Calculated properties

Compound & Symmetry & System & Functional & Remark & Result \\
\hline
hexagonal germanium oxide & - & C-for-Ge substitution (CGe) & hybrid DFT (HSE06) & this charge state isn't settled & nearest-neighbour C–O distance, charge state +1 1.27 Å; displacement of C from the lattice site in charge state +1 0.70 Å; nearest-neighbour C–O distance, charge state 0 1.38 Å; displacement of C from the lattice site in charge state 0 0.12 Å \\
α-aluminium oxide & - & C-for-Al substitution (CAl) & DD-RSH-CAM & this charge state isn't settled & nearest-neighbour C–O distance, charge state -4 1.33 Å; displacement of C from the lattice site in charge state -4 1.69 Å; nearest-neighbour C–O distance, charge state -5 1.45 Å; displacement of C from the lattice site in charge state -5 1.76 Å \\
HfZrO$_4$ (hafnium zirconate) & P2$_1$ & C-for-Zr substitution (CZr), atomically ordered alloy & DFT (r2SCAN) & - & nearest-neighbour C–O distance, charge state -4 1.38 Å; displacement of C from the lattice site in charge state -4 1.59 Å \\
alpha-quartz silicon dioxide & - & C interstitial (C$_\text{i}$) & DFT (r2SCAN) & - & nearest-neighbour C–O distance, charge state +4 1.29 Å; nearest-neighbour C–O distance, charge state +2 1.12 Å; nearest-neighbour C–O distance, charge state 0 1.23 Å; nearest-neighbour C–O distance, charge state -1 1.33 Å; nearest-neighbour C–O distance, charge state -2 1.43 Å \\
rhombohedral lanthanum aluminum oxide & - & C-for-Al substitution (CAl) & hybrid DFT (HSE06) & - & nearest-neighbour C–O distance, charge state +1 1.28 Å; displacement of C from the lattice site in charge state +1 0.95 Å; nearest-neighbour C–O distance, charge state 0 1.37 Å; displacement of C from the lattice site in charge state 0 0.77 Å; nearest-neighbour C–O distance, charge state -1 1.30 Å; displacement of C from the lattice site in charge state -1 1.55 Å \\
B-niobia & - & C-for-O substitution (CO), occupying 8f with 2 Nb neighbours at an average 1.94 Å & DFT (r2SCAN) & - & nearest-neighbour C–O distance, charge state +6 1.27 Å; displacement of C from the lattice site in charge state +6 1.83 Å; nearest-neighbour C–O distance, charge state +1 1.27 Å; displacement of C from the lattice site in charge state +1 0.91 Å; nearest-neighbour C–Nb distance, charge state -2 1.87 Å; displacement of C from the lattice site in charge state -2 0.36 Å \\
inverse spinel dizinc stannate & P4$_1$22 & C-for-Zn substitution (CZn), at the 4a Wyckoff position with 6 O nearest neighbours, average distance 2.13 Å & DFT (r2SCAN) & - & nearest-neighbour C–O distance, charge state +2 1.30 Å; displacement of C from the lattice site in charge state +2 0.99 Å \\
HfO$_2$ (hafnium dioxide) & P4$_2$/nmc & C interstitial (C$_\text{i}$) & hybrid DFT (HSE06) & - & nearest-neighbour C–O distance, charge state +4 1.37 Å; nearest-neighbour C–O distance, charge state +2 1.29 Å; nearest-neighbour C–O distance, charge state 0 1.41 Å \\
wurtzite BeO & P63mc & C on O's site & DFT (r2SCAN) & this charge state isn't settled & nearest-neighbour C–O distance, charge state +6 1.41 Å; displacement of C from the lattice site in charge state +6 1.61 Å; nearest-neighbour C–O distance, charge state +4 1.31 Å; displacement of C from the lattice site in charge state +4 1.53 Å; nearest-neighbour C–O distance, charge state +3 1.27 Å; displacement of C from the lattice site in charge state +3 0.75 Å \\
rutile stannic oxide & P4$_2$/mnm & C-for-Sn substitution (CSn) & DD-RSH-CAM & this charge state isn't settled & nearest-neighbour C–O distance, charge state +2 1.26 Å; displacement of C from the lattice site in charge state +2 1.24 Å \\
MgO (magnesia) & - & C-for-Mg substitution (CMg) & hybrid DFT (HSE06) & - & nearest-neighbour C–O distance, charge state -2 1.35 Å; displacement of C from the lattice site in charge state -2 1.51 Å \\
monoclinic zirconium oxide & P2$_1$/c & C interstitial (C$_\text{i}$) & hybrid DFT (HSE06) & - & nearest-neighbour C–O distance, charge state +4 1.28 Å; nearest-neighbour C–O distance, charge state +2 1.31 Å; nearest-neighbour C–O distance, charge state 0 1.46 Å \\
rhombohedral YOF & R-3m & C on F's site & DD-RSH-CAM & - & nearest-neighbour C–O distance, charge state +5 1.26 Å; displacement of C from the lattice site in charge state +5 1.25 Å; nearest-neighbour C–O distance, charge state +3 1.28 Å; displacement of C from the lattice site in charge state +3 0.42 Å; nearest-neighbour C–O distance, charge state +1 1.33 Å; displacement of C from the lattice site in charge state +1 0.58 Å \\
ferroelectric lithium metatantalate & - & C-for-Li substitution (CLi) & DFT (r2SCAN) & - & nearest-neighbour C–O distance, charge state +3 1.30 Å; displacement of C from the lattice site in charge state +3 0.63 Å; nearest-neighbour C–O distance, charge state +1 1.19 Å; displacement of C from the lattice site in charge state +1 0.54 Å \\